First-principles data

AsCa$_3$I$_3$ (I4$_1$32, cubic) by r2SCAN+rVV10 => work of adhesion to Ag(001) by r2SCAN+rVV10 0.69 J/m², energy of the interface with Ag(001) by r2SCAN+rVV10 0.98 J/m², wetting ratio with Ag(001) by r2SCAN+rVV10 0.27
Ba$_2$CuO$_4$Sc (P4/mmm, tetragonal), partner: Ag(001), face: (0 0 1) by r2SCAN+rVV10 => work of adhesion to Ag(001) by r2SCAN+rVV10 0.86 J/m², wetting ratio with Ag(001) by r2SCAN+rVV10 0.34, energy of the interface with Ag(001) by r2SCAN+rVV10 2.04 J/m²